DFT results

| Compound | Case | Functional | Remark | Pd 3d5/2 binding energy (referenced to the Fermi level, calibrated to one measured line) [eV] | Pd 3d5/2 core-level shift with respect to the substrate line [eV] |
|---|---|---|---|---|---|
| uncovered (111) face of palladium | surface Pd atom (bonded to 9 Pd, and to N of the adsorbate; 0.2 Å above the adsorbate-free surface's top heavy atom; one of 2 alike) beside intact adsorbed Hf(NMe2)4, coverage 0.95 per nm² | PBEsol ΔSCF on r2SCAN+rVV10 geometries | its lab check passed, but had no case like this | 335.68 | 0.59 |